crystal, symmetry, case, theory, remark, result
InGaTe5, I-4, "(100) surface, 15.9 Å film", HSE06@PBE, -, calculated band gap E_g 1.54 eV
Ni2MnFe (110) surface, P4/mmm, slab thickness = 7.4 Å, GGA-PBE, doubtful, DOS near E_F (about ±0.2 eV) 0.876 states/eV per atom; spin polarization near E_F -48.44 %
MoReS4, Pm, -, optB86b-vdW, -, DOS near E_F (about ±0.2 eV) 0.468 states/eV per atom
Ta2NbSi6 (001) surface, C222, slab thickness = 13.1 Å, GGA-PBEsol, -, average nearest-neighbour interatomic distance 2.575 Å; geometric slab thickness excluding atomic radii 11.12 Å; shortest interatomic distance 2.526 Å
Ag2GaAlSe4, I-4, "Ge_Ga defect, 1 in every 4 substituted", SevenNet-0 (machine-learned potential), -, ΔE_sub 1.08 eV
SnGe2O6 (001) surface, C2/c, slab thickness = 5.3 Å, GGA-PBE, -, E_vac − E_CBM 5.57 eV
SnSi3C2Ge2, P3m1, "In substituting for Sn, 1 in 4", GGA-PBEsol, -, lattice parameter a 3.582 Å; cell length c 12.16 Å; mean dopant–neighbour distance over the 4 closest atoms 2.235 Å; relative change in volume per atom -0.254 %
HfZr2N3 (10-10) surface, P-3m1, slab thickness = 11.2 Å, GGA-PBE, -, electron work function 3.80 eV